Simulation summary

Formula; Symmetry; Method; Remark; Mean Mn-site bond distance (CN = 4) [Å]
Mn4S3Te; Cm, No. 8; r2SCAN; not the ground state; 2.527